Computed values

[HSE06 on r2SCAN geometries] amorphous InGaZnO4 of low density (4.75 g/cm³), In atom (neighbours O at 2.06, 2.11, 2.13, 2.13 and 2.15 Å; nearest metal Ga at 3.10 Å; 2.54 Å from the defect) at an O vacancy (charge +1; the missing O was bonded to 3 In and 1 Ga; nearest metals In at 2.0 Å, In at 2.3 Å, In at 2.5 Å, Ga at 2.7 Å and Zn at 3.5 Å) (remark: not checked against measurements; a learned potential made the glass; this method's Ga and In couplings were 30 to 70% too small in two measured radicals; the isotropic part lacks core polarization; this form is never the stable one in HSE06): isotropic hyperfine interaction with the indium-115 nucleus = 62.8 MHz, A_min(¹¹⁵In) (hyperfine principal value of smallest magnitude) = 60.2 MHz, ¹¹⁵In A-tensor principal value (middle by absolute value) = 60.6 MHz, A_max(¹¹⁵In) (hyperfine principal value of largest magnitude) = 67.5 MHz